First-principles data

formula & symmetry & theory & mean Sr Bader volume [Å^3] & mean Mn Bader volume [Å^3] & mean In Bader volume [Å^3] & mean S Bader volume [Å^3] \\
\hline
InMnS5Sr2 & Cmc21 & DFT (r2SCAN) & 19.0 & 11.5 & 17.6 & 29.4 \\